Relaxed structures from a DFT study of Ca on Ga's site at the threading edge (a-type) dislocation in GaN (P63mc)

They can include metastable forms and reference structures, such as a clean host or a free molecule. Learned potentials proposed many of the starting structures, and made any amorphous part.

The defect in the dipole's cell (CaGa339N340, charge +1), relaxed in r2SCAN:
680
Lattice="27.1054 0 -0.0001 1.511 27.6512 -0.0001 0 0 10.3674" pbc="T T T"
Ga 22.856 1.604 0
Ga 26.247 1.753 0
Ga 17.971 9.805 -0.001
Ga 21.072 9.764 0.004
Ga 24.166 9.839 0.006
Ga 27.197 10.036 0.004
Ga 19.515 12.536 0.004
Ga 22.579 12.548 0.012
Ga 25.592 12.75 0.008
Ga 1.447 13.052 0.004
Ga 21.036 15.241 0.018
Ga 18.044 15.415 0
Ga 24.019 15.439 0.011
Ga 26.983 15.759 0.012
Ga 2.899 15.972 0.005
Ga 5.972 16.057 0
Ga 19.623 18.039 0.009
Ga 22.408 18.105 0.028
Ga 25.334 18.471 0.026
Ga 1.275 18.683 0.008
Ga 4.381 18.796 0.003
Ga 23.201 21.131 0.035
Ga 21.008 23.71 0.008
Ga 24.541 23.919 0.013
Ga 27.953 24.109 0.002
Ga 4.201 24.246 -0.001
Ga 22.712 26.499 0.003
Ga 26.138 26.668 0.004
Ga 2.444 26.845 0
N 9.889 7.418 1.949
N 5.211 7.797 1.949
N 6.779 7.81 1.949
N 17.976 9.813 1.944
N 21.077 9.77 1.948
N 24.172 9.847 1.949
N 14.905 9.957 1.943
N 27.212 10.047 1.946
N 11.877 10.151 1.94
N 3.033 10.376 1.925
N 8.941 10.423 1.92
N 5.986 10.653 1.898
N 19.528 12.551 1.939
N 22.578 12.559 1.946
N 16.504 12.705 1.937
N 25.585 12.762 1.948
N 13.51 12.922 1.938
N 1.433 13.068 1.942
N 10.533 13.141 1.933
N 4.436 13.296 1.93
N 7.525 13.318 1.927
N 21.056 15.263 1.939
N 18.049 15.423 1.93
N 24.025 15.432 1.944
N 15.089 15.692 1.934
N 12.09 15.885 1.935
N 2.882 15.992 1.944
N 9.058 16.035 1.936
N 5.968 16.072 1.939
N 19.619 18.047 1.889
N 16.717 18.449 1.923
N 13.696 18.624 1.934
N 4.38 18.803 1.947
N 7.511 18.823 1.943
N 10.628 18.76 1.939
N 18.583 21.242 1.866
N 15.518 21.292 1.945
N 12.326 21.447 1.945
N 26.611 21.374 1.939
N 9.118 21.538 1.949
N 19.52 1.531 1.963
N 16.189 1.591 1.963
N 22.854 1.57 1.965
N 26.247 1.721 1.964
N 12.81 1.755 1.961
N 2.558 1.908 1.966
N 9.417 1.928 1.964
N 5.992 2.087 1.971
N 17.879 4.278 1.958
N 21.163 4.261 1.959
N 24.471 4.33 1.96
N 14.582 4.374 1.958
N 0.729 4.49 1.963
N 11.237 4.541 1.96
N 4.166 4.706 1.97
N 7.815 4.729 1.97
N 19.522 7.006 1.953
N 22.733 7.024 1.955
N 16.32 7.075 1.951
N 25.955 7.137 1.955
N 13.118 7.216 1.952
N 2.092 7.357 1.952
N 26.967 15.783 1.955
N 22.471 18.117 1.978
N 25.345 18.493 1.972
N 1.277 18.698 1.952
N 23.351 21.13 1.989
N 2.684 21.487 1.953
N 5.901 21.552 1.951
N 21.029 23.616 1.987
N 17.483 23.934 1.961
N 24.546 23.879 1.981
N 14.132 24.066 1.953
N 27.956 24.087 1.964
N 4.197 24.224 1.96
N 10.807 24.212 1.955
N 7.506 24.269 1.957
N 19.348 26.464 1.969
N 22.709 26.455 1.973
N 26.134 26.628 1.968
N 15.927 26.656 1.961
N 2.441 26.813 1.964
N 12.55 26.818 1.96
N 5.829 26.967 1.964
N 9.177 26.968 1.963
Ca 20.42 20.11 2.114
Ga 17.846 0.681 2.59
Ga 21.187 0.675 2.592
Ga 14.46 0.841 2.59
Ga 24.581 0.824 2.593
Ga 0.888 1.002 2.593
Ga 11.079 1.008 2.59
Ga 4.308 1.172 2.589
Ga 7.679 1.174 2.588
Ga 16.212 3.442 2.589
Ga 19.517 3.383 2.591
Ga 22.828 3.421 2.591
Ga 12.874 3.596 2.589
Ga 26.184 3.562 2.592
Ga 2.484 3.75 2.595
Ga 9.495 3.772 2.593
Ga 5.995 3.967 2.594
Ga 17.904 6.122 2.59
Ga 21.132 6.104 2.592
Ga 14.681 6.22 2.588
Ga 24.373 6.171 2.592
Ga 0.53 6.327 2.591
Ga 11.445 6.382 2.587
Ga 3.82 6.53 2.591
Ga 8.174 6.556 2.59
Ga 19.515 8.842 2.594
Ga 16.397 8.916 2.592
Ga 22.649 8.859 2.598
Ga 25.76 8.97 2.599
Ga 13.321 9.06 2.591
Ga 1.704 9.18 2.598
Ga 10.291 9.251 2.592
Ga 4.612 9.553 2.588
Ga 7.378 9.573 2.586
Ga 17.974 11.643 2.592
Ga 21.053 11.593 2.599
Ga 24.136 11.669 2.603
Ga 14.943 11.801 2.588
Ga 27.159 11.883 2.598
Ga 11.947 12.002 2.586
Ga 3.011 12.195 2.593
Ga 8.974 12.244 2.587
Ga 5.99 12.407 2.589
Ga 19.503 14.363 2.591
Ga 22.573 14.357 2.615
Ga 16.497 14.54 2.585
Ga 25.598 14.577 2.606
Ga 13.528 14.772 2.583
Ga 1.443 14.894 2.599
Ga 10.533 14.973 2.586
Ga 4.45 15.098 2.594
Ga 7.51 15.122 2.59
Ga 21.001 17.037 2.624
Ga 24.041 17.197 2.607
Ga 18.085 17.261 2.569
Ga 15.149 17.541 2.576
Ga 26.949 17.61 2.612
Ga 12.125 17.722 2.583
Ga 2.867 17.811 2.597
Ga 5.957 17.891 2.591
Ga 9.058 17.858 2.587
Ga 17.069 20.275 2.56
Ga 25.193 20.344 2.568
Ga 1.147 20.52 2.595
Ga 13.879 20.454 2.575
Ga 4.318 20.63 2.59
Ga 10.701 20.589 2.582
Ga 7.511 20.651 2.587
Ga 19.084 22.947 2.591
Ga 22.89 22.952 2.626
Ga 15.755 23.119 2.572
Ga 26.325 23.188 2.597
Ga 2.568 23.318 2.59
Ga 12.433 23.279 2.58
Ga 5.868 23.386 2.588
Ga 9.146 23.372 2.585
Ga 21.02 25.549 2.591
Ga 24.464 25.734 2.594
Ga 17.579 25.751 2.593
Ga 14.199 25.901 2.586
Ga 27.888 25.922 2.593
Ga 4.169 26.065 2.59
Ga 7.506 26.112 2.587
Ga 10.835 26.053 2.586
Ga 22.818 19.639 2.984
N 16.214 3.458 4.55
N 12.884 3.608 4.55
N 17.909 6.127 4.543
N 21.126 6.112 4.545
N 14.707 6.219 4.541
N 24.348 6.178 4.545
N 0.448 6.32 4.541
N 11.531 6.368 4.537
N 3.562 6.489 4.52
N 8.436 6.512 4.519
N 19.514 8.84 4.538
N 16.401 8.907 4.535
N 22.643 8.858 4.541
N 13.34 9.045 4.532
N 25.743 8.964 4.539
N 1.664 9.164 4.533
N 10.333 9.227 4.528
N 4.539 9.539 4.5
N 7.453 9.558 4.499
N 17.968 11.63 4.531
N 21.056 11.589 4.538
N 24.142 11.666 4.541
N 14.939 11.786 4.53
N 27.16 11.877 4.539
N 11.943 11.982 4.53
N 3.005 12.192 4.525
N 8.98 12.238 4.519
N 5.99 12.373 4.51
N 19.502 14.345 4.523
N 22.589 14.361 4.544
N 16.498 14.531 4.524
N 25.592 14.591 4.544
N 13.521 14.751 4.528
N 1.444 14.888 4.538
N 10.525 14.962 4.527
N 4.453 15.084 4.529
N 7.501 15.106 4.525
N 21.05 17.009 4.538
N 18.103 17.253 4.505
N 23.986 17.282 4.541
N 15.158 17.522 4.521
N 12.126 17.712 4.53
N 2.853 17.807 4.54
N 5.948 17.887 4.535
N 9.052 17.851 4.532
N 20.314 19.874 4.498
N 17.163 20.258 4.527
N 24.876 20.281 4.525
N 13.915 20.453 4.536
N 4.288 20.634 4.546
N 10.707 20.591 4.539
N 7.502 20.656 4.542
N 15.782 23.134 4.543
N 12.439 23.294 4.545
N 5.86 23.399 4.549
N 9.144 23.386 4.547
N 17.842 0.703 4.557
N 21.192 0.699 4.559
N 14.465 0.858 4.553
N 24.582 0.851 4.556
N 0.884 1.027 4.557
N 11.081 1.03 4.554
N 4.311 1.203 4.56
N 7.673 1.204 4.559
N 19.517 3.397 4.551
N 22.826 3.44 4.552
N 26.176 3.582 4.552
N 2.469 3.764 4.559
N 9.509 3.782 4.558
N 5.993 4.026 4.571
N 26.917 17.608 4.551
N 21.851 19.874 4.632
N 28.163 20.518 4.551
N 19.202 22.953 4.563
N 22.852 22.968 4.592
N 26.287 23.163 4.564
N 2.55 23.328 4.554
N 21.027 25.584 4.566
N 17.597 25.751 4.559
N 24.463 25.758 4.561
N 14.204 25.922 4.551
N 27.878 25.936 4.558
N 4.167 26.089 4.556
N 7.503 26.133 4.552
N 10.831 26.077 4.552
Ga 4.886 7.713 5.083
Ga 7.111 7.733 5.084
Ga 18.887 21.101 5.146
Ga 16.181 1.619 5.18
Ga 19.515 1.558 5.182
Ga 22.857 1.605 5.183
Ga 12.813 1.775 5.18
Ga 26.247 1.754 5.183
Ga 2.556 1.934 5.182
Ga 9.423 1.949 5.18
Ga 5.995 2.122 5.178
Ga 17.877 4.295 5.18
Ga 21.159 4.28 5.181
Ga 14.587 4.389 5.177
Ga 24.464 4.351 5.18
Ga 0.711 4.506 5.177
Ga 11.258 4.55 5.174
Ga 4.122 4.734 5.182
Ga 7.865 4.755 5.182
Ga 19.519 7.011 5.181
Ga 22.718 7.03 5.183
Ga 16.33 7.077 5.178
Ga 25.911 7.139 5.181
Ga 13.164 7.214 5.175
Ga 1.947 7.348 5.18
Ga 10.041 7.405 5.176
Ga 17.971 9.805 5.183
Ga 21.072 9.765 5.188
Ga 24.166 9.839 5.191
Ga 14.909 9.948 5.179
Ga 27.197 10.037 5.188
Ga 11.895 10.136 5.179
Ga 3.014 10.372 5.18
Ga 8.969 10.419 5.175
Ga 5.991 10.575 5.165
Ga 19.515 12.537 5.188
Ga 22.579 12.548 5.199
Ga 16.496 12.697 5.179
Ga 25.591 12.749 5.195
Ga 13.502 12.902 5.176
Ga 1.447 13.052 5.188
Ga 10.529 13.128 5.178
Ga 4.455 13.265 5.183
Ga 7.516 13.289 5.179
Ga 21.03 15.238 5.206
Ga 18.055 15.43 5.173
Ga 24.021 15.438 5.212
Ga 15.083 15.671 5.173
Ga 26.985 15.757 5.199
Ga 12.084 15.868 5.177
Ga 2.899 15.972 5.19
Ga 9.05 16.018 5.181
Ga 5.972 16.057 5.184
Ga 19.651 18.138 5.152
Ga 16.744 18.424 5.162
Ga 25.332 18.458 5.22
Ga 13.71 18.609 5.174
Ga 1.275 18.68 5.198
Ga 10.63 18.749 5.179
Ga 4.381 18.796 5.187
Ga 7.511 18.817 5.182
Ga 15.59 21.289 5.158
Ga 26.504 21.34 5.196
Ga 12.347 21.448 5.173
Ga 2.657 21.492 5.187
Ga 9.122 21.542 5.178
Ga 5.895 21.559 5.182
Ga 21.005 23.72 5.199
Ga 17.511 23.906 5.183
Ga 24.544 23.935 5.204
Ga 14.141 24.079 5.176
Ga 27.953 24.105 5.19
Ga 4.2 24.245 5.183
Ga 10.809 24.228 5.177
Ga 7.508 24.285 5.18
Ga 19.334 26.504 5.183
Ga 22.712 26.502 5.186
Ga 15.93 26.671 5.183
Ga 26.139 26.671 5.188
Ga 2.444 26.844 5.185
Ga 12.55 26.842 5.18
Ga 5.836 26.994 5.181
Ga 9.175 26.993 5.179
Ga 22.414 18.044 5.302
Ga 23.22 21.2 5.286
N 19.518 1.532 7.147
N 16.188 1.591 7.146
N 22.855 1.573 7.149
N 26.248 1.723 7.148
N 12.812 1.751 7.145
N 2.557 1.907 7.149
N 9.418 1.927 7.147
N 17.879 4.279 7.141
N 21.163 4.263 7.143
N 24.471 4.331 7.144
N 14.583 4.374 7.141
N 0.729 4.491 7.146
N 11.238 4.539 7.144
N 19.523 7.007 7.136
N 22.733 7.027 7.138
N 16.32 7.076 7.135
N 25.955 7.14 7.139
N 13.118 7.216 7.135
N 2.092 7.358 7.136
N 9.89 7.417 7.133
N 5.211 7.796 7.133
N 6.779 7.809 7.133
N 17.977 9.815 7.128
N 21.077 9.775 7.132
N 24.171 9.853 7.133
N 14.906 9.958 7.126
N 27.21 10.05 7.13
N 11.877 10.15 7.124
N 3.033 10.376 7.108
N 8.941 10.423 7.104
N 5.986 10.652 7.082
N 19.527 12.558 7.123
N 22.574 12.576 7.131
N 16.505 12.708 7.12
N 25.582 12.771 7.133
N 13.51 12.921 7.121
N 1.434 13.067 7.126
N 10.533 13.141 7.116
N 4.436 13.295 7.114
N 7.526 13.318 7.11
N 21.039 15.289 7.123
N 18.053 15.43 7.107
N 24.022 15.471 7.142
N 15.087 15.69 7.117
N 26.971 15.782 7.138
N 12.09 15.885 7.119
N 2.884 15.991 7.128
N 9.058 16.035 7.12
N 5.969 16.072 7.123
N 19.584 18.121 7.09
N 16.697 18.444 7.1
N 13.688 18.626 7.117
N 1.281 18.694 7.136
N 4.381 18.802 7.13
N 7.51 18.823 7.127
N 10.625 18.76 7.123
N 18.606 21.155 7.095
N 15.493 21.307 7.111
N 26.564 21.335 7.141
N 2.673 21.483 7.138
N 9.114 21.538 7.132
N 12.317 21.45 7.127
N 5.896 21.551 7.135
N 17.504 23.894 7.144
N 14.133 24.066 7.137
N 27.95 24.078 7.148
N 4.195 24.222 7.144
N 10.806 24.212 7.139
N 7.505 24.268 7.141
N 15.934 26.644 7.146
N 2.439 26.811 7.148
N 12.55 26.818 7.143
N 5.828 26.966 7.148
N 9.177 26.968 7.146
N 5.992 2.087 7.155
N 4.166 4.706 7.154
N 7.815 4.728 7.154
N 22.492 18.131 7.178
N 25.357 18.496 7.152
N 23.457 21.175 7.183
N 21.034 23.644 7.172
N 24.549 23.9 7.166
N 19.347 26.464 7.153
N 22.711 26.462 7.157
N 26.136 26.634 7.152
Ga 18.054 17.25 7.746
Ga 19.895 19.933 7.72
Ga 16.978 20.267 7.735
Ga 17.844 0.681 7.774
Ga 21.188 0.678 7.776
Ga 14.464 0.835 7.773
Ga 24.583 0.827 7.777
Ga 0.888 1.001 7.777
Ga 11.08 1.007 7.773
Ga 4.308 1.171 7.773
Ga 7.678 1.174 7.771
Ga 16.212 3.442 7.773
Ga 19.516 3.383 7.774
Ga 22.828 3.423 7.775
Ga 12.876 3.593 7.772
Ga 26.185 3.564 7.776
Ga 2.483 3.75 7.779
Ga 9.495 3.772 7.777
Ga 5.995 3.967 7.778
Ga 17.904 6.123 7.774
Ga 21.132 6.105 7.776
Ga 14.682 6.22 7.772
Ga 24.373 6.173 7.776
Ga 0.53 6.328 7.775
Ga 11.446 6.382 7.77
Ga 3.82 6.53 7.774
Ga 8.174 6.556 7.773
Ga 19.516 8.845 7.778
Ga 16.398 8.917 7.775
Ga 22.648 8.862 7.781
Ga 25.758 8.973 7.783
Ga 13.322 9.061 7.774
Ga 1.703 9.182 7.781
Ga 10.291 9.25 7.775
Ga 4.612 9.552 7.772
Ga 7.379 9.572 7.769
Ga 17.975 11.646 7.776
Ga 21.054 11.599 7.783
Ga 24.132 11.679 7.786
Ga 14.944 11.802 7.772
Ga 27.156 11.888 7.782
Ga 11.947 12.002 7.77
Ga 3.01 12.195 7.777
Ga 8.975 12.244 7.771
Ga 5.99 12.407 7.773
Ga 19.504 14.37 7.781
Ga 22.57 14.384 7.792
Ga 16.499 14.541 7.766
Ga 25.588 14.593 7.788
Ga 13.526 14.769 7.767
Ga 1.443 14.893 7.783
Ga 10.532 14.972 7.769
Ga 4.45 15.097 7.778
Ga 7.51 15.121 7.774
Ga 21.018 17.077 7.784
Ga 24.023 17.273 7.821
Ga 15.133 17.536 7.761
Ga 26.944 17.612 7.79
Ga 12.119 17.722 7.766
Ga 2.867 17.811 7.781
Ga 5.956 17.891 7.775
Ga 9.056 17.858 7.771
Ga 22.125 19.956 7.755
Ga 25.081 20.307 7.81
Ga 1.121 20.517 7.773
Ga 13.861 20.457 7.757
Ga 4.311 20.629 7.773
Ga 10.695 20.59 7.765
Ga 7.507 20.651 7.77
Ga 19.145 22.926 7.757
Ga 22.894 22.954 7.809
Ga 15.754 23.122 7.76
Ga 26.313 23.166 7.773
Ga 2.564 23.314 7.774
Ga 12.431 23.281 7.764
Ga 5.866 23.385 7.771
Ga 9.145 23.373 7.768
Ga 21.023 25.557 7.776
Ga 17.588 25.729 7.77
Ga 24.468 25.741 7.781
Ga 14.199 25.9 7.77
Ga 27.884 25.916 7.776
Ga 4.168 26.064 7.774
Ga 7.506 26.112 7.771
Ga 10.834 26.054 7.77
N 17.843 0.702 9.741
N 21.192 0.697 9.743
N 24.581 0.849 9.741
N 14.465 0.861 9.736
N 0.884 1.028 9.74
N 11.081 1.031 9.737
N 4.311 1.203 9.744
N 7.673 1.205 9.742
N 19.517 3.397 9.735
N 22.826 3.44 9.736
N 16.214 3.458 9.734
N 12.884 3.608 9.733
N 26.175 3.582 9.736
N 2.469 3.764 9.743
N 9.509 3.782 9.741
N 17.909 6.127 9.727
N 21.126 6.111 9.729
N 14.707 6.219 9.724
N 24.348 6.178 9.729
N 0.448 6.32 9.724
N 11.531 6.368 9.721
N 3.562 6.489 9.703
N 8.436 6.512 9.702
N 19.514 8.84 9.722
N 16.401 8.906 9.719
N 22.643 8.858 9.724
N 13.339 9.044 9.716
N 25.743 8.963 9.722
N 1.664 9.164 9.716
N 10.332 9.227 9.712
N 4.539 9.539 9.684
N 7.453 9.558 9.682
N 17.967 11.63 9.715
N 21.056 11.588 9.721
N 24.142 11.666 9.724
N 14.937 11.783 9.713
N 27.161 11.876 9.722
N 11.942 11.981 9.713
N 3.004 12.192 9.709
N 8.979 12.238 9.703
N 5.989 12.373 9.693
N 19.5 14.346 9.712
N 22.587 14.359 9.721
N 16.491 14.523 9.705
N 25.594 14.59 9.726
N 13.518 14.749 9.711
N 1.444 14.888 9.722
N 10.524 14.961 9.71
N 4.453 15.084 9.713
N 7.5 15.106 9.709
N 21.052 17.004 9.696
N 18.071 17.232 9.673
N 15.149 17.52 9.707
N 26.918 17.61 9.735
N 12.121 17.711 9.713
N 2.854 17.806 9.725
N 5.948 17.886 9.719
N 9.05 17.85 9.716
N 17.108 20.25 9.691
N 13.902 20.454 9.719
N 28.177 20.519 9.731
N 4.292 20.634 9.729
N 10.703 20.591 9.723
N 7.502 20.656 9.725
N 19.193 22.971 9.719
N 15.778 23.133 9.731
N 26.294 23.174 9.742
N 2.552 23.33 9.738
N 12.437 23.295 9.729
N 5.86 23.4 9.733
N 9.143 23.386 9.73
N 17.594 25.758 9.736
N 24.462 25.752 9.75
N 14.203 25.923 9.735
N 27.879 25.94 9.741
N 4.167 26.09 9.739
N 7.503 26.133 9.736
N 10.83 26.078 9.736
N 5.993 4.027 9.754
N 23.988 17.284 9.753
N 20.22 19.865 9.829
N 21.791 19.872 9.829
N 24.928 20.304 9.773
N 22.856 22.947 9.781
N 21.027 25.581 9.754
Ga 4.886 7.713 10.267
Ga 7.111 7.733 10.268
Ga 5.991 10.575 10.349
Ga 18.74 21.172 10.335
Ga 16.182 1.619 10.364
Ga 19.516 1.557 10.365
Ga 12.812 1.777 10.363
Ga 2.556 1.935 10.366
Ga 9.423 1.95 10.363
Ga 5.995 2.122 10.361
Ga 17.877 4.294 10.363
Ga 21.159 4.279 10.365
Ga 14.587 4.389 10.36
Ga 24.464 4.35 10.364
Ga 0.711 4.506 10.361
Ga 11.258 4.55 10.357
Ga 4.122 4.734 10.366
Ga 7.865 4.755 10.365
Ga 19.519 7.011 10.365
Ga 22.718 7.03 10.366
Ga 16.33 7.076 10.362
Ga 25.911 7.139 10.364
Ga 13.164 7.214 10.358
Ga 1.947 7.348 10.363
Ga 10.041 7.405 10.359
Ga 14.908 9.946 10.363
Ga 11.895 10.135 10.362
Ga 3.014 10.372 10.363
Ga 8.969 10.419 10.358
Ga 16.493 12.692 10.364
Ga 13.501 12.901 10.361
Ga 10.528 13.128 10.361
Ga 4.454 13.265 10.366
Ga 7.516 13.288 10.363
Ga 15.079 15.668 10.358
Ga 12.082 15.867 10.361
Ga 9.049 16.017 10.364
Ga 16.732 18.417 10.357
Ga 13.703 18.609 10.36
Ga 10.627 18.749 10.363
Ga 7.51 18.817 10.366
Ga 15.563 21.29 10.363
Ga 26.517 21.348 10.351
Ga 12.339 21.45 10.36
Ga 2.662 21.492 10.366
Ga 9.12 21.543 10.363
Ga 5.896 21.559 10.365
Ga 17.505 23.922 10.365
Ga 14.137 24.082 10.36
Ga 10.807 24.229 10.361
Ga 7.508 24.286 10.364
Ga 19.334 26.503 10.366
Ga 15.928 26.675 10.365
Ga 12.549 26.843 10.364
Ga 5.836 26.995 10.364
Ga 9.175 26.993 10.363
